{"formula": "trigonal Na₂LaAgI₆", "sg": "#164", "xc": "HSE06", "formation energy [eV per atom]": -1.31}
{"formula": "monoclinic LiCdAlS₃", "sg": "#8", "xc": "r2SCAN+SOC", "formation energy [eV per atom]": -1.25}
{"formula": "rhombohedral SrTl₂O₂", "sg": "#166", "xc": "rev-vdW-DF2", "formation energy [eV per atom]": -1.64}
{"formula": "tetragonal RhAg₄", "sg": "#87", "xc": "optB88-vdW", "formation energy [eV per atom]": 0.15}
{"formula": "orthorhombic Mo₂Ru₂CN", "sg": "#44", "xc": "LDA", "remark": "doubtful: it includes the strain energy of another functional's geometry", "formation energy [eV per atom]": 0.00}
{"formula": "trigonal Sc₃Al₂GaN₆", "sg": "#156", "xc": "r2SCAN+D3(BJ)", "formation energy [eV per atom]": -1.55}
{"formula": "tetragonal MgY₂ScN", "sg": "#123", "xc": "r2SCAN+D3(BJ)-ATM", "formation energy [eV per atom]": -0.90}
{"formula": "POCl", "sg": "P4/nmm", "xc": "r2SCAN+D3(BJ)", "formation energy [eV per atom]": -0.59}